Calculations on Sc3Te4 (space group Pbam) with DFT-LDA yield a N(E) within ~0.4 eV of E_F of 0.432 states/eV per atom. With EAM (force field), we obtain for Ta₁₀CuPd (space group P-1) a transverse elastic wave velocity in the polycrystal of 1.936 km s⁻¹ and a θ_D from elastic constants of 249.2 K. With GGA-PBEsol, we obtain for Rh21Ni2Pt (space group Immm) a N(E) within ~0.4 eV of E_F of 1.458 states/eV per atom, a spin polarisation of the electronic states near the Fermi level of -0.48 %, a maximum spin magnetic moment on a single atom of 0.619 μB and an enthalpy of mixing ΔH_mix from the Fm-3m end members Rh₇Pt and Rh₇Ni of 0.543 meV/atom. Calculations on a two-dimensional (2D) nanosheet of Zr₃TaS₈ (space group R-3m) (1 layer thick) with HSE12 yield a N(E) within ~0.2 eV of E_F of 0.350 states/eV per atom.